Simulation summary

## MgZnO2 (Pmc21) with 6.25% of the O sites occupied by H (2.6×10²¹ cm⁻³), ordered alloy, periodic array of neutral dopants, site beside 2 Mg and 2 Zn, at the undoped r2SCAN lattice, site symmetry m, no spin-orbit coupling
HSE06 on r2SCAN geometries results
remark: not checked against measurements; another form is close in energy, and other methods may prefer it
doping shift ΔEv of the lowest-energy component of the split VB edge: -0.539 eV
spectral weight carried by the lowest component of the split valence band maximum: 9 %
change in energy with doping of the next-to-lowest level arising from valence band edge splitting: -0.097 eV
spectral weight (SW) of the second lowest of the levels split from the top of the valence band: 70 %

## SnO2 (P42/mnm) with I on 1.04% of the O sites (5.7×10²⁰ cm⁻³), periodic array of neutral dopants, at the undoped r2SCAN lattice, site symmetry m, no spin-orbit coupling
r2SCAN meta-GGA results
remark: not checked against measurements; another form is close in energy, and other methods may prefer it
doping shift ΔEv of the lowest-energy component of the split VB edge: -0.088 eV
spectral weight carried by the lowest component of the split valence band maximum: 22 %
change in energy with doping of the next-to-lowest level arising from valence band edge splitting: -0.045 eV
spectral weight (SW) of the second lowest of the levels split from the top of the valence band: 56 %
energy shift with doping of the third-lowest level split from the valence band edge: 0.179 eV
SW of the third-lowest valence-band-edge sublevel: 15 %